Computed values

We ran transition-state theory on optB88-vdW//r2SCAN+rVV10 (no better than guessing on published processes) on the initial uptake of HfCl4 after the inhibitor (dimethylamino)trimethylsilane (100 Pa; a full layer wherever it stays) on a-Si₃N₄ with 4.3×10¹⁴ cm⁻² NH₂ and 4.3×10¹⁴ cm⁻² NH versus a-SiO₂ with 4.1×10¹⁴ cm⁻² OH (precursor partial pressure 10 Pa) (remark: r2SCAN+rVV10 missed its lab check on sticking probabilities; first steps on ideal surfaces, not a film's selectivity; one patch of a glass that a learned potential made; the slab has a lower form; this approach missed its lab check on selectivity; uptake on Si3N4 may be too high; uptake on SiO2 may be too high) and found that its difference in log10 uptake rate between Si₃N₄ and SiO₂ (150 °C, first minus second) is 12.7 and its difference in log10 uptake rate between Si₃N₄ and SiO₂ (250 °C, first minus second) is 11.2.

When Zn-doped monoclinic ZrO₂ (P21/c) with Zn on 3.12% of cation sites and charge-compensating vacancies on 1.56% of O sites (stress-free, Zr₃₁ZnO₆₃ SQS supercell, one configuration) is calculated with hybrid DFT (HSE06) (remark: not checked against measurements), the shortest pseudocubic lattice parameter is 5.153 Å, the middle pseudocubic lattice parameter is 5.191 Å and the longest cell edge in the pseudocubic setting is 5.322 Å.

We ran scalar-relativistic Hartree-Fock on an isolated neutral Zr–Bi atom pair (pair energy minus the sum of the isolated-atom energies, lowest state found) (remark: not checked against measurements) and found that its pair interaction energy at an interatomic distance of 0.8 Å is 764.9 eV, its pair interaction energy at an interatomic distance of 0.9 Å is 474.8 eV and its pair interaction energy at an interatomic distance of 1 Å is 305.7 eV.

We ran DD-PBE0 on HSE06 geometries on interstitial Mo in monoclinic HfO2 in P21/c (charge +3, spin 1/2, about C1 symmetry, nucleus: Hf with 7 O at 2.04 to 2.25 Å, 3.87 Å from the atom with the most spin) and found that its N↑ − N↓ in the atom's Voronoi cell is 0.003 electrons.

When gaseous IrF(CO) (name: carbonylfluoroiridium) is calculated with ωB97M-V without VV10//ωB97X-D3(BJ), the μ is 2.17 D.

When the reaction N-AlMe(OiPr)* + NH2 → N-AlMe(OCMe2)* + NH3 (hydrogen abstraction by a radical; following N-H* + AlMe2(OiPr) → N-AlMe(OiPr)* + CH4; the grafted Al is bonded to one N and one NH2 of the surface) on AlN(10-10), with one NH2 on each top Al and one H on each top N (0.93 nm² cell) is calculated with RPBE//r2SCAN+rVV10 (remark: not checked against measurements), the reaction energy from separated reactants to separated products is -0.88 eV, the reaction energy from isolated reactants to adsorbed products (before desorption) is -0.87 eV and the desorption energy E_des of the gaseous product is -0.01 eV.

When an In atom (with a share of the trapped electrons; neighbours O at 2.09, 2.13, 2.31 and 2.32 Å; nearest metal Zn at 2.60 Å; 4.65 Å from the defect) at interstitial H (charge -1; as a hydroxyl; nearest metals Zn at 2.4 Å, Zn at 2.5 Å, Zn at 2.6 Å, Ga at 2.6 Å and Zn at 3.0 Å) in amorphous InGaZnO_x (In/Ga/Zn molar ratio 1/3/6) is calculated with DFT (r2SCAN) (remark: a learned potential made the glass; metals trap two of the electrons, and in HSE06 such forms are almost never as stable as charge +1; includes a lasting rearrangement of the glass), the sphere-projected s population difference for the same atom (defective minus defect-free) is 0.20.

We ran r2SCAN+rVV10 on Lu,Nb-codoped polar orthorhombic HfO₂ (Pca2₁) with 6.25% Lu and 6.25% Nb on the cation sites (stress-free, single Hf₂₈Lu₂Nb₂O₆₄ special quasirandom structure, collective polarization reversal through the nonpolar tetragonal intermediate) (remark: this method missed its lab check; real films switch at far lower fields) and found that its Ec,int from the path's maximum slope, forward direction is 17.9 MV/cm and its Ec,int from the path's maximum slope, backward direction is 17.3 MV/cm.